First-principles data

Fr4PoS (space group #123)
functional: r²SCAN+rVV10
electrons per atom (filled shells, Po 6p): 5.3
band centre from the valence band top (filled shells, Po 6p): -0.35 eV
electrons per atom (filled shells, S 3p): 5.4
band centre from the valence band top (filled shells, S 3p): -0.40 eV

YMgFe4 (space group #216)
functional: r2SCAN
electrons per atom (filled shells, Y 4d): 2.7
band centre from the Fermi level (filled shells, Y 4d): -2.14 eV
electrons per atom (filled shells, Fe 3d): 6.8
band centre from the Fermi level (filled shells, Fe 3d): -2.37 eV

BaPdWO6 (space group #149)
functional: r2SCAN
electrons per atom (filled shells, O 2p): 4.9
band centre from the valence band top (filled shells, O 2p): -2.86 eV

Ca4In2O (space group I41/amd)
functional: r2SCAN
electrons per atom (filled shells, In 5s): 1.5
band centre from the Fermi level (filled shells, In 5s): -5.85 eV
electrons per atom (filled shells, In 5p): 3.3
band centre from the Fermi level (filled shells, In 5p): -1.89 eV
electrons per atom (filled shells, O 2p): 5.4
band centre from the Fermi level (filled shells, O 2p): -5.42 eV

ScIrAl (space group #62)
functional: r2SCAN
electrons per atom (filled shells, Sc 3d): 1.8
band centre from the Fermi level (filled shells, Sc 3d): -2.15 eV
electrons per atom (filled shells, Ir 5d): 8.2
band centre from the Fermi level (filled shells, Ir 5d): -2.91 eV
electrons per atom (filled shells, Al 3p): 2.3
band centre from the Fermi level (filled shells, Al 3p): -3.07 eV

CsRb2Al3F12 (space group #166)
functional: r2SCAN
electrons per atom (filled shells, Cs 5p): 5.9
band centre from the valence band top (filled shells, Cs 5p): -3.84 eV
electrons per atom (filled shells, Rb 4p): 6.0
band centre from the valence band top (filled shells, Rb 4p): -7.32 eV
electrons per atom (filled shells, Al 3p): 0.5
band centre from the valence band top (filled shells, Al 3p): -3.67 eV

C12H17NO3 (space group #2)
functional: r²SCAN+rVV10
electrons per atom (filled shells, N 2p): 3.2
band centre from the valence band top (filled shells, N 2p): -4.59 eV

natisite-type lithium titanium silicate
functional: r2SCAN
electrons per atom (filled shells, Ti 3d): 2.0
band centre from the valence band top (filled shells, Ti 3d): -2.99 eV
electrons per atom (filled shells, Si 3p): 0.9
band centre from the valence band top (filled shells, Si 3p): -4.26 eV
electrons per atom (filled shells, O 2p): 5.1
band centre from the valence band top (filled shells, O 2p): -2.47 eV

Ba3Ru2OsO9 (space group #166)
functional: r2SCAN
electrons per atom (filled shells, Ba 5p): 5.9
band centre from the Fermi level (filled shells, Ba 5p): -12.90 eV
electrons per atom (filled shells, Ru 4d): 6.1
band centre from the Fermi level (filled shells, Ru 4d): -3.77 eV
electrons per atom (filled shells, Os 5d): 5.4
band centre from the Fermi level (filled shells, Os 5d): -5.42 eV

La6RuPdPt2 (space group #146)
functional: r2SCAN
electrons per atom (filled shells, La 5d): 2.0
band centre from the Fermi level (filled shells, La 5d): -2.06 eV
electrons per atom (filled shells, La 4f): 0.2
band centre from the Fermi level (filled shells, La 4f): -2.17 eV
electrons per atom (filled shells, Ru 4d): 7.4
band centre from the Fermi level (filled shells, Ru 4d): -2.00 eV

MnFe6Ga6 (space group #71)
functional: r2SCAN
electrons per atom (filled shells, Ga 4p): 2.4
band centre from the Fermi level (filled shells, Ga 4p): -3.65 eV

Sr3Rh2 (space group Cmmm)
functional: r2SCAN
electrons per atom (filled shells, Rh 4d): 8.7
band centre from the Fermi level (filled shells, Rh 4d): -2.08 eV

C5H7N9 (space group #7)
functional: r²SCAN+rVV10
electrons per atom (filled shells, C 2p): 2.4
band centre from the valence band top (filled shells, C 2p): -5.48 eV
electrons per atom (filled shells, H 1s): 0.5
band centre from the valence band top (filled shells, H 1s): -7.16 eV
electrons per atom (filled shells, N 2p): 3.6
band centre from the valence band top (filled shells, N 2p): -3.92 eV

Rb5Np2F12 (space group #2)
functional: r²SCAN+U
electrons per atom (filled shells, F 2p): 5.6
band centre from the Fermi level (filled shells, F 2p): -5.26 eV

V3W2Cr4 (space group #164)
functional: r2SCAN
electrons per atom (filled shells, V 3d): 3.9
band centre from the Fermi level (filled shells, V 3d): -1.70 eV
electrons per atom (filled shells, W 5d): 5.0
band centre from the Fermi level (filled shells, W 5d): -2.67 eV
electrons per atom (filled shells, Cr 3d): 5.2
band centre from the Fermi level (filled shells, Cr 3d): -1.81 eV

Ca5(HAsO4)2(AsO4)2·4H2O (space group C2/c)
functional: r2SCAN
electrons per atom (filled shells, H 1s): 0.4
band centre from the valence band top (filled shells, H 1s): -6.79 eV
electrons per atom (filled shells, As 4s): 0.5
band centre from the valence band top (filled shells, As 4s): -7.87 eV
electrons per atom (filled shells, As 4p): 1.2
band centre from the valence band top (filled shells, As 4p): -4.03 eV